{"formula": "gas-phase reaction GaMe2(OSiMe3) → GaMe2 + OSiMe3", "xc": "a collision-limit estimate on ωB97M-V//PBE0-D3(BJ)", "remark": "not checked against measurements", "log10(k∞,max/s⁻¹) at 200 °C": -33.0, "log10(k∞,max/s⁻¹) at 300 °C": -23.9, "log10(k∞,max/s⁻¹) at 400 °C": -17.5}
{"formula": "gas-phase reaction GaMe2(Me-amd) → GaMe2 + Me-amd", "case": "Me-amd: N,N'-dimethylacetamidinato", "xc": "a collision-limit estimate on r²SCAN-D4//PBE0-D3(BJ)", "remark": "not checked against measurements", "log10(k∞,max/s⁻¹) at 200 °C": -22.6, "log10(k∞,max/s⁻¹) at 300 °C": -15.2, "log10(k∞,max/s⁻¹) at 400 °C": -10.0}
{"formula": "gas-phase reaction GaMe2(SH) → GaMe2 + SH", "xc": "a collision-limit estimate on PBE0-D3(BJ)", "remark": "not checked against measurements", "log10(k∞,max/s⁻¹) at 200 °C": -23.3, "log10(k∞,max/s⁻¹) at 300 °C": -16.2, "log10(k∞,max/s⁻¹) at 400 °C": -11.3}
{"formula": "gas-phase reaction GaF3(thf) → GaF3 + THF", "case": "thf: tetrahydrofuran", "xc": "a collision-limit estimate on PBE0-D3(BJ)", "remark": "not checked against measurements", "log10(k∞,max/s⁻¹) at 200 °C": 3.3, "log10(k∞,max/s⁻¹) at 300 °C": 5.8, "log10(k∞,max/s⁻¹) at 400 °C": 7.5}
{"formula": "gas-phase reaction TaCl5(PMe3) → TaCl5 + PMe3", "xc": "a collision-limit estimate on ωB97M(2)//PBE0-D3(BJ)", "remark": "not checked against measurements", "log10(k∞,max/s⁻¹) at 200 °C": 2.9, "log10(k∞,max/s⁻¹) at 300 °C": 5.5, "log10(k∞,max/s⁻¹) at 400 °C": 7.4}
{"formula": "gas-phase reaction Y(OH)3 → Y(OH)2 + OH", "xc": "a collision-limit estimate on r²SCAN-D4//PBE0-D3(BJ)", "remark": "not checked against measurements", "log10(k∞,max/s⁻¹) at 200 °C": -37.6, "log10(k∞,max/s⁻¹) at 300 °C": -28.0, "log10(k∞,max/s⁻¹) at 400 °C": -21.2}
{"formula": "the gas-phase reaction TeCl(hmds) → TeCl + hmds", "case": "hmds: bis(trimethylsilyl)amido", "xc": "a collision-limit estimate on ωB97M-V//PBE0-D3(BJ)", "remark": "not checked against measurements; spin-orbit coupling is treated only roughly", "log10(k∞,max/s⁻¹) at 200 °C": -8.3, "log10(k∞,max/s⁻¹) at 300 °C": -3.4, "log10(k∞,max/s⁻¹) at 400 °C": 0.0}
{"formula": "the gas-phase reaction WCl3(NH2)3 → WCl2(NH2)3 + Cl", "xc": "a collision-limit estimate on r²SCAN-D4//PBE0-D3(BJ)", "remark": "not checked against measurements", "log10(k∞,max/s⁻¹) at 200 °C": -10.7, "log10(k∞,max/s⁻¹) at 300 °C": -5.8, "log10(k∞,max/s⁻¹) at 400 °C": -2.4}
{"formula": "gas-phase reaction Ga(OH)3 → Ga(OH)2 + OH", "xc": "a collision-limit estimate on r²SCAN-D4//PBE0-D3(BJ)", "remark": "not checked against measurements", "log10(k∞,max/s⁻¹) at 200 °C": -26.4, "log10(k∞,max/s⁻¹) at 300 °C": -18.6, "log10(k∞,max/s⁻¹) at 400 °C": -13.2}
{"formula": "gas-phase reaction Pt(C5Me5)Me3 → PtMe3 + C5Me5", "xc": "a collision-limit estimate on r²SCAN-D4//PBE0-D3(BJ)", "remark": "not checked against measurements", "log10(k∞,max/s⁻¹) at 200 °C": -9.2, "log10(k∞,max/s⁻¹) at 300 °C": -3.8, "log10(k∞,max/s⁻¹) at 400 °C": -0.1}
{"formula": "gas-phase reaction TiFCl3 → TiFCl2 + Cl", "xc": "a collision-limit estimate on r²SCAN-D4//PBE0-D3(BJ)", "remark": "not checked against measurements", "log10(k∞,max/s⁻¹) at 200 °C": -27.8, "log10(k∞,max/s⁻¹) at 300 °C": -19.9, "log10(k∞,max/s⁻¹) at 400 °C": -14.4}
{"formula": "gas-phase reaction InMe2 → InMe + Me", "xc": "a collision-limit estimate on ωB97M-V//PBE0-D3(BJ)", "remark": "not checked against measurements", "log10(k∞,max/s⁻¹) at 200 °C": 3.8, "log10(k∞,max/s⁻¹) at 300 °C": 6.0, "log10(k∞,max/s⁻¹) at 400 °C": 7.6}